{"compound": "Sb diffusion along the Σ5 (310)[001] symmetric tilt grain boundary in fcc Cu", "method": "DFT-r2SCAN", "remark": "this method missed its lab check", "energy difference between substitutional Sb and the most stable state of Sb there [eV]": 0.00, "energy of the Sb–vacancy pair on the Cu lattice sites above the Sb ground-state configuration there [eV]": 0.27, "interstitial or interstitialcy Sb defect energy, with the most stable Sb state there as zero [eV]": 0.29}